Computed values

According to PBEsol, monoclinic Mg₂Ru₂Ga₃ (C2/m) has a density of states within about 0.2 eV of the Fermi level of 0.467 states/eV per atom.

According to r2SCAN, monoclinic Ta₅Pt (C2/m) has a density of states within about 0.2 eV of the Fermi level of 0.608 states/eV per atom.

According to r2SCAN, tetragonal MnFeCoNi₅ (P4/mmm) has a density of states within about 0.2 eV of the Fermi level of 0.589 states/eV per atom, a spin polarisation near the Fermi level of -50.97 % and a largest spin moment on one atom of 3.574 μB.

At the r2SCAN level, monoclinic CuP₂WSe₆ (C2) (remark: doubtful: a missing or small moment may come from starting with too little spin, or none) shows a density of states within about 0.2 eV of the Fermi level of 0.514 states/eV per atom.

At the PBEsol level, rhombohedral KPdF₆ (R3̄m) (uniaxial [11̄00] strain of -3.6%, laterally clamped) shows a density of states within about 0.2 eV of the Fermi level of 1.078 states/eV per atom, an energy relative to the unstrained cell of 3.933 meV/atom and a uniaxial stress, positive in tension of -1.955 GPa.

According to PBEsol, orthorhombic Ta₃W₃Ti₂ (Immm) has a density of states within about 0.2 eV of the Fermi level of 1.081 states/eV per atom.

According to r2SCAN, tetragonal WZn₇ (I4/mmm) (using the WNi₇ cell parameters) has a density of states within about 0.2 eV of the Fermi level of 0.169 states/eV per atom.

At the PBEsol level, trigonal RuCuCo (P3m1) shows a density of states within about 0.2 eV of the Fermi level of 0.964 states/eV per atom, a spin polarisation near the Fermi level of -21.93 % and a largest spin moment on one atom of 1.640 μB.